Simulation summary

| compound | system | method | remark | result |
|---|---|---|---|---|
| amorphous In-Ga-Zn-O (In:Ga:Zn = 2:1:2) | Zn atom (bonded to 4 O at 1.90 to 2.04 Å), defect-free, melt-quenched sample 5 | LAK on r2SCAN geometries | such values missed their lab check; a learned potential made the glass | quadrupole coupling C_Q of ⁶⁷Zn 30.5 MHz |
| amorphous gallium zinc oxide with an atomic Ga:Zn ratio of 1:2 | Zn atom (bonded to 4 O; 3.82 Å from the defect) at an O vacancy holding two H (charge +2; as one H on metal and a hydroxyl; the missing O was bonded to 1 Ga and 3 Zn; nearest metals Zn at 1.7 Å, Zn at 2.0 Å, Zn at 2.9 Å, Ga at 3.0 Å and Zn at 3.1 Å) | HSE06 on r2SCAN geometries | such values missed their lab check; a learned potential made the glass; includes a lasting rearrangement of the glass | quadrupole coupling C_Q of ⁶⁷Zn 11.9 MHz |
| amorphous In-Ga-Zn-O (In:Ga:Zn = 3:2:1) | Zn atom (bonded to 3 O; to 4 O without the defect; 2.47 Å from the defect) at an O vacancy (charge 0; the missing O was bonded to 1 Ga and 3 Zn; nearest metals Zn at 1.6 Å, Ga at 1.7 Å, Zn at 2.3 Å, Zn at 2.5 Å and In at 3.2 Å) | HSE06 on r2SCAN geometries | such values missed their lab check; a learned potential made the glass | quadrupole coupling C_Q of ⁶⁷Zn 56.0 MHz |
| amorphous In-Ga-Zn-O (In:Ga:Zn = 10:1:1) | Zn atom (bonded to 5 O; 3.71 Å from the defect) at an O vacancy (charge +2; the missing O was bonded to 3 In and 1 Ga; nearest metals Ga at 2.0 Å, In at 2.3 Å, In at 2.4 Å, In at 2.9 Å and In at 3.5 Å) | HSE06 on r2SCAN geometries | such values missed their lab check; a learned potential made the glass; includes a lasting rearrangement of the glass | quadrupole coupling C_Q of ⁶⁷Zn 14.0 MHz |
| amorphous Ga-Zn oxide (Ga:Zn = 1:5) | Zn atom (bonded to 4 O; 3.94 Å from the defect) at an O vacancy holding one H (charge +1; as H on metal; the missing O was bonded to 1 Ga and 2 Zn; nearest metals Ga at 1.7 Å, Zn at 1.9 Å, Zn at 2.1 Å, Ga at 3.2 Å and Zn at 3.2 Å) | HSE06 on r2SCAN geometries | such values missed their lab check; a learned potential made the glass | quadrupole coupling C_Q of ⁶⁷Zn 27.2 MHz |
| amorphous indium zinc oxide with an atomic In:Zn ratio of 2:1 | Zn atom (bonded to 4 O; 3.84 Å from the defect) at interstitial H (charge +1; as a hydroxyl; nearest metals Zn at 2.4 Å, In at 2.5 Å, Zn at 2.5 Å, In at 2.9 Å and Zn at 3.1 Å) | DFT-r2SCAN | such values missed their lab check; a learned potential made the glass | quadrupole coupling C_Q of ⁶⁷Zn 35.1 MHz; field-gradient asymmetry η 0.41 |
| amorphous gallium zinc oxide with an atomic Ga:Zn ratio of 2:1 | Zn atom (with a share of the trapped electrons; neighbours O at 1.99, 2.02 and 2.26 Å; nearest metal Ga at 2.41 Å; 2.09 Å from the defect) at an O vacancy (charge 0; the missing O was bonded to 2 Ga and 2 Zn; nearest metals Zn at 2.1 Å, Ga at 2.2 Å, Ga at 2.2 Å, Zn at 2.3 Å and Ga at 3.5 Å) | LAK on r2SCAN geometries | such values missed their lab check; a learned potential made the glass | quadrupole coupling C_Q of ⁶⁷Zn 23.3 MHz; field-gradient asymmetry η 0.30 |
| amorphous gallium zinc oxide with an atomic Ga:Zn ratio of 1:1 | Zn atom (bonded to 3 O; to 4 O without the defect; 2.53 Å from the defect) at an O vacancy (charge 0; the missing O was bonded to 2 Ga and 1 Zn; nearest metals Ga at 1.5 Å, Ga at 1.7 Å, Zn at 2.5 Å, Ga at 3.5 Å and Ga at 3.8 Å) | HSE06 on r2SCAN geometries | such values missed their lab check; a learned potential made the glass | quadrupole coupling C_Q of ⁶⁷Zn 45.7 MHz |